Computed values

Calculations on ordered In$_{0.875}$Al$_{0.125}$Sb (F$\bar{4}$3m) with r2SCAN+rVV10 and r2SCAN yield a polaron effective mass m$_p$* (holes) of 0.35 m₀.